r²SCAN gives orthorhombic Pca2₁ HfO2 ((011) film at -2% biaxial strain, single domain, axis 1 the long one and 3 along the polarization as counted from fluorite) (remark: not checked against measurements) a clamped-film piezoelectric coefficient d33,f along the film normal of -0.39 pm/V.
GGA-PBEsol predicts that polar orthorhombic (Pca21) HfO2 with Si on 6.25% of the cation sites (stress-free, one quasi-random Hf30Si2O64 cell, single domain, axis 1 the long one and 3 along the polarization as counted from fluorite) (remark: not checked against measurements) has an effective thin-film piezoelectric constant d33,f, clamped in plane, along c of -4.92 pm/V.
r2SCAN+rVV10 predicts that polar orthorhombic HfO2 (space group 29) with cation-site Sr at 6.25% and compensating O vacancies on 3.12% of the O sublattice ((001) film at -2% biaxial strain, one quasi-random Hf30Sr2O62 cell, single domain, axis 1 the long one and 3 along the polarization as counted from fluorite) (remark: not checked against measurements) has a clamped-film piezoelectric coefficient d33,f along the film normal of -2.53 pm/V.
GGA-PBEsol gives wz-AlN with Si and compensating vacancies on 6.25% and 2.08% of the cation lattice sites, respectively ((0001) film at -3% biaxial strain, one quasi-random Al44Si3N48 cell, single domain) (remark: the same calculation in r2SCAN+rVV10 missed its lab check) a clamped-film piezoelectric coefficient d33,f along the film normal of 2.56 pm/V.
DFT-LDA predicts that Mg/Zr co-substituted wurtzite AlN with cation-site fractions of 16.7% Mg and 16.7% Zr ((0001) film at +1% biaxial strain, one quasi-random Al32Mg8Zr8N48 cell, single domain) (remark: the same calculation in r2SCAN+rVV10 missed its lab check) has a clamped-film piezoelectric coefficient d33,f along the film normal of 15.75 pm/V.
GGA-PBEsol predicts that wz-GaN with a cation-site B concentration of 4.17% ((0001) film at -3% biaxial strain, one quasi-random Ga46B2N48 cell, single domain) (remark: the same calculation in r2SCAN+rVV10 missed its lab check) has a clamped-film piezoelectric coefficient d33,f along the film normal of 0.85 pm/V.
r²SCAN predicts that polar orthorhombic HfO2 (space group 29) with cation-site Gd at 6.25% and compensating O vacancies on 1.56% of the O sublattice ((111) film at 0% biaxial strain, one quasi-random Hf30Gd2O63 cell, single domain, axis 1 the long one and 3 along the polarization as counted from fluorite) (remark: not checked against measurements) has a clamped-film piezoelectric coefficient d33,f along the film normal of -2.25 pm/V.
r²SCAN predicts that polar orthorhombic HfO2 (space group 29) with cation-site La at 6.25% and compensating O vacancies on 1.56% of the O sublattice ((001) film at -1% biaxial strain, one quasi-random Hf30La2O63 cell, single domain, axis 1 the long one and 3 along the polarization as counted from fluorite) (remark: not checked against measurements) has a clamped-film piezoelectric coefficient d33,f along the film normal of -2.71 pm/V.